[PBEsol on HSE06 geometries] Al₀.₂₅Ga₀.₇₅N capped with Si₃N₄ on its polar surfaces, N vacancy (charge +1; 5.8 Å into the Al0.25Ga0.75N from the interface at the N face (000-1) of Al0.25Ga0.75N; nearest its centre are Ga at 1.9 Å, Ga at 1.9 Å and Al at 2.0 Å) in a stack (remark: atoms' shifts narrowly missed their lab check; one small model of the interface): defect-induced N 1s BE shift without final-state effects (one atom 3.2 Å from the defect center, 2nd highest signed value of the 3 site types there) = 0.31 eV, defect-induced initial-state N 1s binding-energy shift for one atom 3.2 Å from the defect center (highest value among 3 site types at that distance) = 0.37 eV, initial-state contribution to the defect-induced N 1s binding-energy shift of an atom 3.3 Å from the defect's center = 0.26 eV, initial-state contribution to the defect-induced Ga 2p binding-energy shift of an atom 3.3 Å from the defect's center = 0.23 eV